We ran transition-state theory on rev-vdW-DF2//r2SCAN+rVV10 (no better than guessing on published processes) on the initial uptake of MoO2Cl2 after the inhibitor aniline (100 Pa; a layer with a one-molecule gap in each cell wherever it stays) on pristine Mo(110) against AlN(0001) whose top-layer Al atoms carry NH₂ (75%) or NH₃ (25%) (at 10 Pa precursor) (remark: this method missed its lab check on sticking probabilities; first steps on ideal surfaces, not a film's selectivity; the limits are for a further step that takes 1 s or no time; this approach missed its lab check on selectivity; uptake on AlN is rough; uptake on Mo(110) may be too high) and found that its lower bound on the base-10 logarithm of the uptake rate on Mo(110) relative to AlN at 250 °C is 3.9, its lower bound on the base-10 logarithm of the uptake rate on Mo(110) relative to AlN at 400 °C is 4.4, its lower bound on the base-10 logarithm of the uptake rate on Mo(110) relative to AlN at 550 °C is 4.6, its upper bound for the uptake rate on Mo(110) relative to that on AlN, as log10, at 250 °C is 7.1, its upper bound for the uptake rate on Mo(110) relative to that on AlN, as log10, at 400 °C is 6.8 and its upper bound for the uptake rate on Mo(110) relative to that on AlN, as log10, at 550 °C is 6.6.